Simulation summary

According to r2SCAN+D3(BJ), H6O2ICl (R3m) has a lowest zone-centre optic mode frequency (negative when imaginary) of 68.38 cm^-1.